Simulation summary

formula; case; functional; remark; result
clean (0001) surface of ruthenium; "reaction Ru(EtCp)2 → C14H17Ru* + H* (by C-H scission; Ru(EtCp)2 = bis(ethylcyclopentadienyl)ruthenium) at a full inhibitor layer of phenol (bound by phenol → C6H5O* + ½ H2; 2.5 per nm²), less one molecule per cell,, 1.57 nm² cell, gas at 10 Pa"; transition-state theory on rev-vdW-DF2//r²SCAN+rVV10; "not checked against measurements; an unconfirmed saddle; assumes that the H is carried off; with estimated vibrations"; "log₁₀ of the net reaction rate per surface site (s⁻¹) at 150 °C, side reactions ignored 1.4; log₁₀ of the net reaction rate per surface site (s⁻¹) at 250 °C, side reactions ignored 0.8; log₁₀ of the net reaction rate per surface site (s⁻¹) at 350 °C, side reactions ignored 0.5"
amorphous HfO2 with 6.7 OH/nm²; "reaction [C5H13O2Si]* + MoCl5 → Cl* + [C5H13O2Si]MoCl4* at a full inhibitor layer of trimethoxy(propyl)silane (bound by Si(nPr)(OMe)3 + H* → SiC5H13O2* + CH4O; 2.5 per nm²), 1.19 nm² cell, gas at 10 Pa"; transition-state theory on r²SCAN+rVV10; "not checked against measurements; an unconfirmed saddle; its electronic state is in doubt; one patch of a glass that a learned potential made; the product can fall back, so it assumes a further step that takes 1 s; with estimated vibrations"; "log₁₀ of the net reaction rate per surface site (s⁻¹) at 250 °C, side reactions ignored -17.8; log₁₀ of the net reaction rate per surface site (s⁻¹) at 400 °C, side reactions ignored -16.9; log₁₀ of the net reaction rate per surface site (s⁻¹) at 550 °C, side reactions ignored -16.3"
clean TiN(100); "reaction Ru(EtCp)(NC4H4) → C11H12NRu* + H* (by C-H scission, on the surface's metal atoms; Ru(EtCp)(NC4H4) = (ethylcyclopentadienyl)(pyrrolyl)ruthenium) at a full inhibitor layer of bis(dimethylamino)dimethylsilane (bound by SiMe2(NMe2)2 → SiC4H12N* + C2H6N*; 1.1 per nm²), 1.78 nm² cell, gas at 10 Pa"; transition-state theory on rev-vdW-DF2//r²SCAN+rVV10; "not checked against measurements; an unconfirmed saddle; assumes that the H is carried off; its electronic state is in doubt; with estimated vibrations"; "log₁₀ of the net reaction rate per surface site (s⁻¹) at 150 °C, side reactions ignored -15.6; log₁₀ of the net reaction rate per surface site (s⁻¹) at 250 °C, side reactions ignored -12.8; log₁₀ of the net reaction rate per surface site (s⁻¹) at 350 °C, side reactions ignored -10.8"
O-precovered W(110) (θ = 0.5 ML, threefold hollows, 2×1 structure); "reaction C3H9Si* → CH3* + C2H6Si* at a full inhibitor layer of (dimethylamino)trimethylsilane (bound by SiMe3(NMe2) → SiC3H9* + C2H6N*; 1.2 per nm²), 1.70 nm² cell"; transition-state theory on rev-vdW-DF2//r²SCAN+rVV10; "r2SCAN+rVV10 missed its lab check on layers' densities and losses; faster ways of decomposing weren't searched; the product can fall back, so it assumes a further step that takes 1 s; the products may lie far above their lowest places; with estimated vibrations"; "log₁₀ of the net reaction rate per surface site (s⁻¹) at 150 °C, side reactions ignored -8.1; log₁₀ of the net reaction rate per surface site (s⁻¹) at 250 °C, side reactions ignored -5.8; log₁₀ of the net reaction rate per surface site (s⁻¹) at 350 °C, side reactions ignored -5.0; log₁₀ of the net reaction rate per surface site (s⁻¹) at 450 °C, side reactions ignored -4.4"
amorphous SiO2 with 4.1 OH/nm²; "reaction O-H* + MoO2Cl2 → O-MoO2Cl* + HCl at a full inhibitor layer of phenylphosphonic acid (bound by PhPO3H2 + OH* → PC6H6O3* + H2O; 3.4 per nm²), less one molecule per cell,, 1.45 nm² cell, gas at 10 Pa"; transition-state theory on HSE06-D3(BJ)//r²SCAN+rVV10; "not checked against measurements; one patch of a glass that a learned potential made; the slab has a lower form; with estimated vibrations"; "log₁₀ of the net reaction rate per surface site (s⁻¹) at 250 °C, side reactions ignored -1.9; log₁₀ of the net reaction rate per surface site (s⁻¹) at 400 °C, side reactions ignored -1.1; log₁₀ of the net reaction rate per surface site (s⁻¹) at 550 °C, side reactions ignored -1.0"
clean (100) surface of copper; "reaction MoCl5 → MoCl4* + Cl* at a full inhibitor layer of aniline (bound by aniline → C6H6N* + ½ H2; 3.9 per nm²), 1.01 nm² cell, gas at 10 Pa"; transition-state theory on rev-vdW-DF2//r²SCAN+rVV10; "not checked against measurements; from a constrained structure, not a true saddle; the adsorbed precursor is ionized, so this holds only at about one per cell; the inhibitors move aside, over an unknown barrier; the product can fall back, so it assumes a further step that takes 1 s; the top may be a constrained point on the way into the layer; with estimated vibrations"; "log₁₀ of the net reaction rate per surface site (s⁻¹) at 250 °C, side reactions ignored -5.6; log₁₀ of the net reaction rate per surface site (s⁻¹) at 400 °C, side reactions ignored -4.8; log₁₀ of the net reaction rate per surface site (s⁻¹) at 550 °C, side reactions ignored -6.1"